Simulation summary

Within HSE06+D3, SnGa₈Mg₇Se₁₂S₈ [P3m1] is found to have a calculated energy band gap of 0.22 eV. MgCaTe₂ [I-42d] was studied in r2SCAN+rVV10, where its mass per unit volume equals 3.48 g/cc, its energy above the convex hull of competing phases equals 180 meV/atom and its cohesion energy equals 3.56 eV/atom.